Simulation summary

- ScMoAl (Pnma): r2SCAN magnetic moment 0.0 μ_B/atom
- rubidium oxide (Rb2O) (R-3m, rhombohedral): HSE06+D3 magnetic moment 0.0 μ_B/atom